Simulation summary

crystal	symmetry	method	electrical resistivity due to phonon scattering at 77 K in the Ziman approximation, using r2SCAN with any correction for spin-orbit interaction [μΩ-cm]
NiAs-type ScTe	P6₃/mmc, #194	the Boltzmann equation for a metal (r²SCAN, scaled by Ziman's formula, with PBEsol's spin-orbit correction)	7.19
ScHfGe₄	Amm2, #38	the Boltzmann equation for a metal (r²SCAN, scaled by Ziman's formula, with PBEsol's spin-orbit correction)	2.75
Ni₅SnAs₂	Immm, #71	the Boltzmann equation for a metal (r²SCAN, scaled by Ziman's formula, with PBEsol's spin-orbit correction)	5.01
Hf₄NbN₄	I4/m, #87	the Boltzmann equation for a metal (r²SCAN, scaled by Ziman's formula, with PBEsol's spin-orbit correction)	4.70
Ta3GaSi	Cmmm	the Boltzmann equation for a metal (r²SCAN, scaled by Ziman's formula, with PBEsol's spin-orbit correction)	7.01
Pd₄SnSb₃	Imm2, #44	the Boltzmann equation for a metal (r²SCAN, scaled by Ziman's formula, with PBEsol's spin-orbit correction)	3.99